Calculations on YScAg2Ge2 in P3m1 with r2SCAN meta-GGA (remark: without LO-TO splitting) yield a highest phonon wavenumber at q = 0 (without LO–TO splitting) of 228 cm⁻¹.